Relaxed structures from a DFT study of an ordered monolayer of the alkyne C10H18 (R-C≡CH → RCC* + ½ H2, R = octyl) on bare Pt(111)

They can include metastable forms, forms that only their symmetry keeps from distorting, and reference structures, such as a clean host or a free molecule. Many lattices were held, and may come from another functional. Learned potentials proposed many of the starting structures, and made any amorphous part.

A slab (10 C, 17 H and 12 Pt atoms), relaxed in rev-vdW-DF2 with the first 6 atoms held:
39
Lattice="-4.1634 2.4037 0 0 -4.8075 0 0 0 36" pbc="T T F"
Pt 0 -3.205 1
Pt -1.388 -0.801 1
Pt -2.776 1.603 1
Pt -2.776 -1.603 3.266
Pt 0 -1.603 3.266
Pt -1.388 0.801 3.266
Pt -0.002 -4.778 5.569
Pt -1.403 -2.399 5.568
Pt -2.766 0.005 5.569
Pt -2.714 -3.154 7.931
Pt -4.156 -0.844 7.926
Pt -1.467 -0.731 7.87
C -4.079 0.766 9.141
C -0.885 -1.024 9.818
H -2.334 -0.063 11.01
C -1.365 -0.576 11.13
H -0.183 -3.58 11.167
C -0.358 -4.45 11.826
H -1.542 -1.466 11.769
H -3.551 -2.571 11.912
H -1.826 -3.503 13.103
C -0.844 -4.004 13.203
H -3.867 0.236 13.302
H -1.026 -0.085 13.838
C -4.039 -0.665 13.921
H -3.053 -1.162 14.012
H -1.344 -2.15 15.217
C -0.363 -2.655 15.309
H -3.372 1.573 15.466
H -0.551 -3.562 15.913
C -3.56 0.659 16.061
H -2.579 0.152 16.151
H -0.862 -0.829 17.358
C -4.058 1.047 17.453
H -2.86 -1.953 17.681
H -0.106 -2.274 18.031
C -3.073 -2.888 18.225
H -2.114 -3.411 18.372
H -3.461 -2.617 19.22

A slab (10 C, 17 H and 12 Pt atoms), relaxed in rev-vdW-DF2 with the first 6 atoms held:
39
Lattice="-4.1634 2.4037 0 0 -4.8075 0 0 0 36" pbc="T T F"
Pt 0 -3.205 1
Pt -1.388 -0.801 1
Pt -2.776 1.603 1
Pt -2.776 -1.603 3.266
Pt 0 -1.603 3.266
Pt -1.388 0.801 3.266
Pt -4.152 -2.378 5.57
Pt -1.386 -2.402 5.568
Pt -2.749 -0.001 5.57
Pt -2.676 -3.146 7.871
Pt -4.149 -0.852 7.931
Pt -1.426 -0.76 7.929
C -0.066 -1.643 9.15
C -3.25 1.351 9.825
C -2.679 -3.073 11.119
H -2.533 -1.973 11.12
H -1.652 -3.491 11.184
H -0.366 -0.655 12.244
H -3.67 0.201 12.289
C -3.522 1.297 12.325
C -2.871 -3.112 13.649
H -1.864 -3.572 13.713
H -2.702 -2.016 13.66
H -0.526 -0.64 14.824
H -3.864 0.201 14.864
C -3.687 1.295 14.878
H -2.002 -3.575 16.235
H -2.852 -2.026 16.212
C -3.014 1.685 16.194
H -0.648 -0.675 17.402
H -3.969 0.174 17.419
C -3.802 1.27 17.436
C -3.114 1.659 18.745
H -2.95 -2.053 18.756
H -2.105 1.205 18.771
H -0.738 -0.697 19.997
H -4.046 0.149 20.016
C -3.901 1.242 19.986
H -3.385 1.537 20.912

A slab (10 C, 17 H and 12 Pt atoms), relaxed in rev-vdW-DF2 with the first 6 atoms held:
39
Lattice="-4.1634 2.4037 0 0 -4.8075 0 0 0 36" pbc="T T F"
Pt 0 -3.205 1
Pt -1.388 -0.801 1
Pt -2.776 1.603 1
Pt -2.776 -1.603 3.266
Pt 0 -1.603 3.266
Pt -1.388 0.801 3.266
Pt -1.397 -2.385 5.566
Pt -2.799 -0.004 5.572
Pt -4.161 2.399 5.57
Pt -1.401 -0.86 7.926
Pt -4.125 -0.77 7.927
Pt -2.876 1.651 7.874
C -1.305 -4.031 9.152
C -2.345 1.253 9.826
H -3.651 -2.507 11.1
H -3.813 0.547 11.126
C -3.06 1.365 11.102
C -2.158 -3.508 12.343
H -1.496 0.417 12.268
H -1.501 -2.619 12.355
C -2.969 1.229 13.638
H -3.78 1.983 13.605
H -3.472 0.243 13.701
H -1.234 -3.993 14.873
C -2.134 -3.347 14.898
H -1.76 -2.304 14.899
H -3.202 0.125 16.224
C -2.908 1.193 16.189
H -3.856 1.767 16.173
H -1.855 -2.184 17.427
H -1.172 -3.814 17.469
C -2.131 -3.257 17.456
C -2.902 1.26 18.743
H -3.861 1.812 18.719
H -3.173 0.187 18.773
C -2.127 -3.173 20.006
H -1.872 -2.1 20.011
H -1.181 -3.737 20.073
H -2.707 1.422 20.917

A slab (10 C, 17 H and 12 Pt atoms), relaxed in rev-vdW-DF2 with the first 6 atoms held:
39
Lattice="-4.1634 2.4037 0 0 -4.8075 0 0 0 36" pbc="T T F"
Pt 0 -3.205 1
Pt -1.388 -0.801 1
Pt -2.776 1.603 1
Pt -2.776 -1.603 3.266
Pt 0 -1.603 3.266
Pt -1.388 0.801 3.266
Pt -1.365 -2.447 5.56
Pt -2.726 -0.025 5.582
Pt -4.108 2.336 5.586
Pt -0.034 -3.242 7.783
Pt -1.214 -0.834 7.874
Pt -2.686 1.406 8.588
C -2.838 -1.461 9.09
C -2.236 -0.336 9.693
H -0.852 -3.155 10.995
C -1.89 -0.242 11.146
H -1.643 -1.259 11.506
C -0.85 -4.048 11.647
H -4.003 -2.086 11.565
H -2.858 0.008 11.621
C -1.18 -3.668 13.096
H -2.175 -3.181 13.104
H -0.045 -1.827 13.23
H -1.304 0.214 13.694
C -0.19 -2.757 13.814
H -3.361 -0.842 13.865
C -0.66 -2.397 15.224
H -1.652 -1.907 15.159
H -3.692 1.841 15.418
H -0.825 -3.327 15.801
C -3.87 0.914 15.996
H -2.882 0.42 16.083
H -1.205 -0.626 17.286
C -0.227 -1.132 17.388
H -3.225 -1.713 17.649
H -0.427 -2.061 17.951
C -3.439 -2.65 18.187
H -2.476 -3.158 18.36
H -3.86 -2.386 19.17

A slab (20 C, 34 H and 28 Pt atoms), relaxed in rev-vdW-DF2 with the first 14 atoms held:
82
Lattice="-9.7146 -2.4037 0 0 -4.8075 0 0 0 36" pbc="T T F"
Pt -6.939 -5.609 1
Pt -4.163 -5.609 1
Pt -8.327 -3.205 1
Pt -5.551 -3.205 1
Pt -2.776 -3.205 1
Pt 0 -3.205 1
Pt -1.388 -0.801 1
Pt -8.327 -6.41 3.266
Pt -6.939 -4.006 3.266
Pt -4.163 -4.006 3.266
Pt -1.388 -4.006 3.266
Pt -5.551 -1.603 3.266
Pt -2.776 -1.603 3.266
Pt 0 -1.603 3.266
Pt -8.332 -4.795 5.531
Pt -5.518 -4.797 5.519
Pt -9.698 -7.183 5.572
Pt -2.737 -4.798 5.595
Pt -6.92 -2.431 5.588
Pt -4.145 -2.373 5.569
Pt -1.397 -2.398 5.59
Pt -6.904 -5.568 7.78
Pt -9.669 -5.66 7.904
Pt -4.182 -5.667 7.905
Pt -5.558 -3.182 7.927
Pt -8.178 -3.126 7.913
Pt -2.665 -3.146 7.942
Pt -1.412 -0.762 7.939
C -0.052 -1.622 9.134
C -4.261 -4.067 9.164
C -8.693 -3.664 9.827
C -3.221 -3.643 9.873
H -6.817 -1.884 10.651
H -7.032 -4.388 10.844
H -1.568 -4.204 11.011
H -1.675 -1.688 11.011
C -7.889 -3.717 11.051
C -2.526 -3.666 11.165
C -7.324 -2.363 11.51
H -8.159 -6.508 11.805
C -2.201 -2.291 11.771
H -3.126 -4.259 11.882
H -8.479 -4.179 11.864
H -3.14 -1.76 12.008
H -5.5 -3.171 12.317
H -5.288 -5.488 12.535
H -0.447 -3.067 12.742
C -6.355 -2.562 12.672
H -0.344 -0.538 12.909
C -1.333 -2.461 13.017
C -5.828 -6.083 13.298
H -6.848 -3.162 13.461
H -6.68 -5.456 13.628
C -0.852 -1.165 13.666
H -1.875 -3.062 13.772
H -1.718 -0.575 14.019
H -4.057 -2.17 14.157
H -8.772 -4.463 14.461
H -3.822 -4.493 14.504
C -4.916 -1.557 14.491
H -8.525 -6.779 14.775
C -9.614 -3.843 14.83
C -4.397 -5.124 15.211
H -5.464 -2.187 15.216
H -5.251 -4.501 15.541
C -9.05 -2.602 15.517
H -0.416 -2.065 15.583
H -0.165 -4.39 15.912
H -2.679 -1.289 16.082
H -7.266 -3.57 16.245
C -3.525 -5.47 16.418
H -2.398 -3.605 16.497
H -6.97 -5.893 16.691
C -8.092 -2.957 16.655
H -4.111 -1.294 17.111
C -2.996 -4.249 17.163
C -7.516 -6.554 17.383
H -8.617 -3.608 17.377
H -3.821 -3.635 17.558
H -8.314 -5.954 17.849
H -2.358 -4.539 18.012
H -6.818 -2.05 18.18

A slab (20 C, 34 H and 28 Pt atoms), relaxed in rev-vdW-DF2 with the first 14 atoms held:
82
Lattice="-9.7146 -2.4037 0 0 -4.8075 0 0 0 36" pbc="T T F"
Pt -6.939 -5.609 1
Pt -4.163 -5.609 1
Pt -8.327 -3.205 1
Pt -5.551 -3.205 1
Pt -2.776 -3.205 1
Pt 0 -3.205 1
Pt -1.388 -0.801 1
Pt -8.327 -6.41 3.266
Pt -6.939 -4.006 3.266
Pt -4.163 -4.006 3.266
Pt -1.388 -4.006 3.266
Pt -5.551 -1.603 3.266
Pt -2.776 -1.603 3.266
Pt 0 -1.603 3.266
Pt -8.322 -4.814 5.508
Pt -5.5 -4.819 5.506
Pt -9.685 -7.176 5.594
Pt -2.726 -4.788 5.605
Pt -6.911 -2.468 5.574
Pt -4.122 -2.385 5.569
Pt -1.381 -2.392 5.621
Pt -6.85 -5.659 7.746
Pt -9.561 -5.679 7.936
Pt -4.171 -5.676 7.896
Pt -8.162 -3.239 7.915
Pt -5.526 -3.222 7.902
Pt -1.445 -0.679 7.901
Pt -2.6 -3.085 8.022
C -4.221 -4.063 9.144
C -0.158 -1.42 9.111
C -8.811 -4.485 9.579
C -3.212 -3.693 9.921
H -7.239 -5.549 10.503
H -6.807 -3.053 10.669
C -8.026 -4.828 10.789
H -1.702 -4.651 10.984
C -2.545 -3.962 11.204
H -1.348 -2.161 11.28
C -7.375 -3.602 11.444
H -8.692 -5.343 11.507
H -8.162 -2.917 11.813
H -3.249 -4.517 11.854
C -1.983 -2.752 11.964
H -5.654 -4.67 12.17
H -2.81 -2.09 12.278
C -6.444 -4.011 12.581
H -5.208 -2.233 12.578
H -0.386 -3.915 12.828
C -1.176 -3.219 13.176
H -6.999 -4.625 13.317
H -9.631 -3.868 13.318
C -5.798 -2.83 13.302
H -6.59 -2.153 13.68
H -1.824 -3.826 13.839
C -0.527 -2.1 13.988
H -4.113 -3.936 14.078
H -1.31 -1.438 14.403
C -4.912 -3.274 14.464
H -3.67 -1.498 14.577
H -8.604 -5.72 14.702
C -9.367 -5.035 15.124
H -5.51 -3.899 15.155
H -8.057 -3.315 15.262
C -4.279 -2.13 15.255
H -5.075 -1.466 15.647
H -0.268 -3.253 15.802
C -8.675 -3.941 15.935
H -2.627 -3.292 16.015
H -9.439 -3.263 16.362
C -3.413 -2.626 16.415
H -7.024 -5.147 16.642
H -2.131 -0.87 16.589
C -7.803 -4.485 17.067
H -4.031 -3.257 17.079
C -2.77 -1.503 17.227
H -6.509 -2.74 17.267
H -3.534 -5.656 17.678
H -8.419 -5.128 17.722
C -7.148 -3.381 17.896
H -2.143 -1.9 18.041
H -7.911 -2.733 18.358
H -6.523 -3.791 18.705

A slab (20 C, 34 H and 28 Pt atoms), relaxed in rev-vdW-DF2 with the first 14 atoms held:
82
Lattice="-9.7146 -2.4037 0 0 -4.8075 0 0 0 36" pbc="T T F"
Pt -6.939 -5.609 1
Pt -4.163 -5.609 1
Pt -8.327 -3.205 1
Pt -5.551 -3.205 1
Pt -2.776 -3.205 1
Pt 0 -3.205 1
Pt -1.388 -0.801 1
Pt -8.327 -6.41 3.266
Pt -6.939 -4.006 3.266
Pt -4.163 -4.006 3.266
Pt -1.388 -4.006 3.266
Pt -5.551 -1.603 3.266
Pt -2.776 -1.603 3.266
Pt 0 -1.603 3.266
Pt -0.013 -4.805 5.525
Pt -6.927 -2.399 5.54
Pt -8.33 -4.844 5.589
Pt -5.561 -4.782 5.589
Pt -2.807 -4.814 5.576
Pt -4.151 -2.408 5.584
Pt -1.391 -2.389 5.566
Pt -8.337 -3.195 7.809
Pt -1.371 -0.909 7.844
Pt -9.656 -5.591 7.944
Pt -4.122 -5.58 7.94
Pt -5.588 -3.316 7.918
Pt -2.839 -3.173 7.931
Pt -7.022 -5.591 7.955
C -1.392 -3.933 9.132
C -5.541 -1.513 9.147
C -1.442 -5.081 9.798
C -5.714 -2.619 9.864
H -9.433 -4.539 10.764
H -2.25 -1.848 10.907
H -4.507 -4.796 11.128
H -6.817 -3.917 11.102
C -1.55 -1.004 11.06
C -5.974 -3.205 11.187
C -0.211 -1.572 11.578
H -1.986 -5.147 11.827
C -4.761 -3.947 11.788
H -3.882 -3.274 11.783
H -9.253 -3.139 11.846
H -6.288 -2.394 11.876
H -1.105 -3.319 12.455
H -8.312 -5.965 12.711
C -0.47 -2.473 12.782
H -5.965 -5.047 13.214
C -5.048 -4.426 13.213
H -3.704 -1.312 13.206
C -8.929 -5.423 13.456
H -1.068 -1.925 13.535
C -3.9 -5.226 13.831
H -8.307 -4.58 13.816
H -2.973 -4.619 13.8
H -5.272 -3.551 13.856
H -0.132 -4.808 14.25
C -9.267 -6.347 14.626
H -7.372 -2.585 14.72
H -2.859 -2.591 15.215
C -4.156 -5.668 15.271
H -0.23 -3.408 15.321
H -5.096 -1.443 15.316
C -8.054 -2.042 15.405
H -7.479 -5.984 15.786
H -2.071 -1.117 15.796
H -4.318 -4.776 15.907
C -3.015 -1.697 15.851
H -8.996 -3.822 16.189
C -8.429 -2.954 16.575
H -6.509 -3.98 16.721
H -1.928 -3.88 17.241
H -9.122 -2.412 17.246
H -4.185 -2.725 17.348
C -3.247 -2.143 17.295
C -7.218 -3.438 17.371
H -6.675 -2.59 17.819
H -1.152 -2.4 17.85
C -2.092 -2.976 17.851
H -3.405 -1.252 17.931
H -7.51 -4.118 18.187
H -2.284 -3.301 18.886

A slab (10 C, 17 H and 16 Pt atoms), relaxed in rev-vdW-DF2 with the first 8 atoms held:
43
Lattice="-5.5512 0 0 0 -4.8075 0 0 0 36" pbc="T T F"
Pt -2.776 -3.205 1
Pt 0 -3.205 1
Pt -4.163 -0.801 1
Pt -1.388 -0.801 1
Pt -4.163 -4.006 3.266
Pt -1.388 -4.006 3.266
Pt -2.776 -1.603 3.266
Pt 0 -1.603 3.266
Pt -5.545 -0.023 5.542
Pt -2.779 -0.025 5.542
Pt -1.387 -2.471 5.607
Pt -4.164 -2.408 5.581
Pt -1.385 -0.82 7.821
Pt -4.159 -0.945 7.875
Pt -2.718 -3.221 7.963
Pt -0.067 -3.215 7.975
C -4.174 -3.978 9.163
C -4.154 -0.316 9.838
H -2.245 -2.064 10.615
H -4.743 -1.929 11.037
C -4.091 -1.038 11.109
C -2.661 -1.504 11.474
H -2.014 -0.619 11.619
H -4.489 -0.393 11.917
H -0.827 -3.426 12.312
H -3.331 -3.257 12.536
C -2.677 -2.382 12.723
C -1.293 -2.869 13.15
H -0.637 -1.997 13.34
H -3.144 -1.831 13.564
H -5.006 -4.775 14.081
H -1.974 -4.637 14.197
C -1.339 -3.752 14.398
C -5.517 -4.212 14.887
H -4.881 -3.327 15.085
H -1.846 -3.199 15.213
H -3.673 -1.297 15.864
H -0.659 -1.162 15.94
C -0.03 -0.274 16.144
C -4.204 -0.717 16.637
H -3.574 -4.655 16.886
H -0.549 -4.521 16.944
H -4.278 -1.348 17.537

A slab (10 C, 17 H and 16 Pt atoms), relaxed in rev-vdW-DF2 with the first 8 atoms held:
43
Lattice="2.7756 4.8075 0 -2.7756 4.8075 0 0 0 36" pbc="T T F"
Pt 0 1.603 1
Pt -1.388 4.006 1
Pt 1.388 4.006 1
Pt 0 6.41 1
Pt 0 3.205 3.266
Pt -1.388 5.609 3.266
Pt 1.388 5.609 3.266
Pt 0 8.012 3.266
Pt 0.006 4.794 5.544
Pt 2.766 4.794 5.544
Pt 1.386 7.189 5.542
Pt -1.389 7.191 5.649
Pt -1.393 3.992 7.789
Pt 0.021 1.59 7.942
Pt -0.029 6.396 7.95
Pt 1.382 3.866 7.959
C 1.389 5.685 9.203
C 1.407 4.55 9.894
H -0.594 2.995 10.742
H -0.839 7.702 11.064
C 1.36 3.831 11.169
C -0.085 3.477 11.596
H -0.641 4.409 11.813
H 1.844 4.44 11.957
H 0.463 1.621 12.544
H 0.717 6.528 12.47
C -0.087 2.547 12.808
C 1.288 6.99 13.299
H 0.482 3.009 13.638
H 0.739 7.915 13.566
H 1.853 5.12 14.232
H -0.673 5.216 14.209
C 1.307 6.046 14.502
C -0.083 5.68 15.023
H -0.883 1.701 15.319
H -0.626 6.606 15.298
H 0.494 3.815 15.953
H -2.05 3.905 15.953
C -0.051 4.739 16.228
C -1.445 4.381 16.743
H 0.538 5.206 17.039
H -1.988 5.283 17.072
H -1.4 3.688 17.597

A slab (10 C, 17 H and 16 Pt atoms), relaxed in rev-vdW-DF2 with the first 8 atoms held:
43
Lattice="2.7756 4.8075 0 -2.7756 4.8075 0 0 0 36" pbc="T T F"
Pt 0 1.603 1
Pt -1.388 4.006 1
Pt 1.388 4.006 1
Pt 0 6.41 1
Pt 0 3.205 3.266
Pt -1.388 5.609 3.266
Pt 1.388 5.609 3.266
Pt 0 8.012 3.266
Pt 1.369 2.406 5.536
Pt -0.016 4.797 5.542
Pt 1.381 7.217 5.549
Pt 2.761 4.804 5.652
Pt -0.018 6.4 7.782
Pt -0.019 1.578 7.926
Pt 1.386 4.033 7.946
Pt -1.522 4.059 7.993
C 0.095 3.182 9.193
C -0.975 3.534 9.904
H 2.226 4.707 10.683
H 0.453 7.188 10.971
C -1.735 3.311 11.14
C 0.066 9.229 11.557
H -2.139 5.324 11.853
H -1.026 3.086 11.96
H 1.386 3.052 12.36
H 0.306 5.314 12.399
C 1.952 3.943 12.704
C 0.972 4.992 13.224
H 1.531 5.897 13.536
H -0.191 8.398 13.543
H -0.425 3.58 14.086
H -1.525 5.86 14.136
C 0.132 4.487 14.398
C -0.854 5.517 14.948
H 0.806 4.156 15.212
H -0.298 6.416 15.281
H -2.255 4.094 15.775
H -0.582 1.577 15.882
C -1.695 4.988 16.111
C 0.107 1.22 16.665
H -1.024 4.638 16.917
H 0.648 2.099 17.053
H 2.274 5.62 17.488
